Simulation summary

Task: estimate the r2SCANh result for Ag₁₆BiTa₁₅O₄₈ (R-3, rhombohedral).
Answer: volume 12.1 Å³ per atom